Formula, Symmetry, Method, net spin moment [μ_B/atom]
Rh₅Ge₂Si, #55, r²SCAN, 0.00